DFT results

DyCu2Si2 [I4/mmm] was studied in HSE06, where its computed band-gap energy equals 0.00 eV.
The (100) surface of Li2BaSiTe4 [I-42m] (11.2 Å film) was studied in HSE06, where its computed band-gap energy equals 1.99 eV.
Ru2CoNiAl4(100) surface [I4/mmm] (8.3 Å thick film) was studied in HISS, where its computed band-gap energy equals 0.00 eV.
Within r²SCAN+rVV10, the (001) surface of TiMnO4 [P2/c] (7.3 Å film) (remark: not the ground state) is found to have a computed band-gap energy of 0.82 eV.
A (001) film of MgPd2As (about 8 Å thick (on the ordered crystal's own axes)) was studied in HSE12s, where its computed band-gap energy equals 0.00 eV.
Within HSE06, TaNbWSi6(100) surface [Fmm2] (4.6 Å thick film) is found to have a computed band-gap energy of 0.00 eV.
In3Te [Pnma] was studied in LDA, where its computed band-gap energy equals 0.00 eV.
MgFe4Rh5(110) surface [P4/mmm] (8.4 Å thick film) was studied in r2SCAN, where its computed band-gap energy equals 0.00 eV.
Within HSE06, a thin film exposing the (110) face of SrTl (approx. thickness 8 Å, Mg instead of the outermost Sr) is found to have a computed band-gap energy of 0.00 eV.
Within PBEsol, Y4RuCu3 [P4/mmm] is found to have a computed band-gap energy of 0.00 eV.
Within r²SCAN+rVV10, Mo2WPt6Cu2Ni [Amm2] is found to have a computed band-gap energy of 0.00 eV.
Rh2Au3Zn4(0001) surface [P-3m1] (8.2 Å thick film) was studied in HSE06, where its computed band-gap energy equals 0.00 eV.
Within HSE06, LaNi3Zn2(110) surface [Cmcm] (12.2 Å thick film) is found to have a computed band-gap energy of 0.00 eV.
Si2S3O [C2] was studied in DD-RSH-CAM, where its computed band-gap energy equals 5.38 eV.
Within HSE06+D3, indium monoselenide [Cmcm] is found to have a computed band-gap energy of 1.27 eV. Experiment gives InSe (rhombohedral, R3m) a band gap of 1.32 eV (indirect).
Rb3LuF6 [C2/m] was studied in HISS, where its computed band-gap energy equals 8.92 eV.